ordered TlI₀.₅Br₀.₅ (Pmma) was studied in r2SCAN+rVV10, where its average volume per atom equals 35.6 Å³ per atom.
Li₂Ca₂C₃O₉ (C2) was studied in r²SCAN, where its ρ equals 2.54 g/cm3, its E_hull (compound itself excluded from the hull) equals 14 meV per atom and its atomization energy per atom equals 5.75 eV/atom.
Within r²SCAN, KCuIn2S4 (I-4m2) is found to have a magnetization M of 0.00 Bohr magnetons per atom.
Within G0W0 with spin-orbit coupling, Tl₄GeO₄ (I-4) is found to have a calculated bandgap energy of 3.29 eV.
Within r²SCAN, LiTaF₆ (lithium hexafluorotantalate) (R-3) is found to have an electronic part of the relative permittivity (εel) of 2.13, a lowest zone-center optical phonon frequency of 80 cm^-1 and a wavenumber of the highest vibrational mode at the Brillouin zone center with TO–LO splitting of 703 cm^-1.
Within anisotropic Eliashberg theory in PBEsol, Re₂WB (Cmcm) is found to have a Tc obtained by solving the anisotropic Eliashberg equations of 1.0 K.
Within QSGW, famatinite-type In₀.₂₅Ga₀.₇₅P is found to have a lowest direct quasiparticle bandgap at the QSGW level of 2.63 eV.
Cu₃Ca₂NaSb₃ (P-6m2) was studied in r²SCAN, where its average volume per atom equals 24.1 Å³ per atom.
Within r²SCAN, MgAsH (Ama2) is found to have an average volume per atom of 19.2 Å³ per atom.
Hf₂BaS₄ (P2/m) was studied in r2SCAN+rVV10, where its ρ equals 6.10 g/cm3, its E_hull (compound itself excluded from the hull) equals 102 meV per atom, its atomization energy per atom equals 5.93 eV/atom and its DOS at EF equals 0.36 per eV per atom.
Within r2SCAN+rVV10, RbPdH4 (P4/mmm) is found to have a magnetization M of 0.00 Bohr magnetons per atom.
Nb₂TaO₃ (P4/mmm) was studied in r²SCAN, where its ΔEf equals -2.20 eV/atom.
AuCs₂P (Cmcm) was studied in r2SCAN+rVV10, where its average volume per atom equals 33.7 Å³ per atom.
Pr₂Sn₂O₇ (praseodymium stannate) (Fd-3m) was studied in r²SCAN (remark: 4f moments left out), where its magnetization M equals 0.00 Bohr magnetons per atom.
Within r2SCAN+rVV10, averaged at 300 K, HgReO₄ (mercurous perrhenate) (P2₁/c) is found to have a mean hole effective mass mh* of 3.23 mₑ.
Rb2Ti2O5 (C2/m) was studied in r2SCAN+rVV10, where its average volume per atom equals 18.7 Å³ per atom.